When an O vacancy with 2 N in place of 2 O beside it near the interface of amorphous HfO2 on amorphous InGa3Zn2O8 (0.7 Å into the amorphous InGa3Zn2O8 from interface 1) is calculated with DFT-HSE06 (remark: one site in one model; one charge is only metastable; the glass itself may hold the carrier; involves a charge at which two N have bonded as N2 or its anion; the defect moves or rebonds away from this site; a nearby site is lower; a lower state of another sort isn't counted; includes a wider rearrangement of the stack; this method missed its lab check), the E(+6/+5) − E_V, with E_V of amorphous InGa₃Zn₂O₈ is 2.97 eV.